Simulation summary

Compound & Space group & System & Theory & Elastic-constant Debye temperature TD [K] \\
\hline
SiSn & P63mc & - & DFT-LDA & 327.0 \\
tetragonal RaAgSCl & P4/nmm & - & GGA-PBEsol & 177.3 \\
cubic Ti3Si & Fm-3m & - & optB86b-vdW & 379.1 \\
trigonal KZnInCl6 & P312 & - & r²SCAN & 194.2 \\
trigonal ordered CdS0.5Se0.5 & P3m1 & - & GGA-PBEsol & 195.8 \\
orthorhombic Zr2Ni3 & Cmce & - & GGA-PBEsol & 339.2 \\
tetragonal MoPd4Au3 & I4/mmm & - & PET-OMat-S (machine-learned potential) & 256.1 \\
LiAgIn2Se4 & I-4 & - & r²SCAN & 186.9 \\
orthorhombic Li7Cu & Cmmm & on the lattice of Ag7Cu & GGA-PBEsol & 293.0 \\
rhombohedral SrLa2SnO6 & R-3 & - & SG4 & 369.0 \\
C5H9I4Hg2NO2 & P1 & - & rVV10 & 134.2 \\
Ti5Co & Cmmm & - & r²SCAN & 435.6 \\